Q: What does PW91 give for a Ga2Al3P3As2(100) slab (Imm2) (slab thickness = 7.9 Å)?
A: The E_vac − E_CBM is 4.16 eV.

Q: What does PBE+D3 give for the (110) surface of chalcopyrite Ga2PAs (I-42d) (5.9 Å film)?
A: The E_vac − E_CBM is 4.89 eV.

Task: estimate the GGA-PBEsol result for an isolated sheet of SnCrTe3.
Answer: E_vac − E_CBM 4.68 eV

Q: What does PBE+D3(BJ) give for an isolated sheet of BN?
A: The E_vac − E_CBM is 1.23 eV.

Task: estimate the r2SCAN meta-GGA result for a beta-Si3N4(0001) slab (slab thickness = 4.4 Å).
Answer: E_vac − E_CBM 4.38 eV
As measured, Si3N4 (amorphous) has an electron affinity of 2.1 eV.

Task: estimate the HSE06 hybrid DFT result for the (10-10) surface of MgZnSe2 (P63mc) (7.2 Å film).
Answer: E_vac − E_CBM 3.90 eV

Task: estimate the HSEsol result for the (001) surface of α-cristobalite SiO2 (P41212) (7.1 Å film).
Answer: E_vac − E_CBM 4.15 eV
When SiO2 (phase not stated) is measured, the electron affinity is 0.9 eV.

Task: estimate the GGA-PBE result for an ordered In0.5Ga0.5As(010) slab (Cm) (slab thickness = 8.4 Å).
Answer: E_vac − E_CBM 4.00 eV

Task: estimate the PBE+D3(BJ) result for an isolated sheet of Bi4Sb2Se3Te6 (Cm) (layer count 2) (remark: doubtful).
Answer: E_vac − E_CBM 4.45 eV

Task: estimate the GGA-PBE result for a RbMnBr3(10-10) slab (P63/mmc) (slab thickness = 6.6 Å).
Answer: E_vac − E_CBM 3.37 eV

Task: estimate the HSE06@PBE result for an ordered Ge0.5Si0.5O2(001) slab (P21) (slab thickness = 7.1 Å).
Answer: E_vac − E_CBM 4.92 eV

Task: estimate the GGA-PBEsol result for the (110) surface of anatase-type ZrO2 (I41/amd) (4.2 Å film).
Answer: E_vac − E_CBM 2.56 eV
In the lab, ZrO2 (phase not stated) shows an electron affinity of 2.4 eV.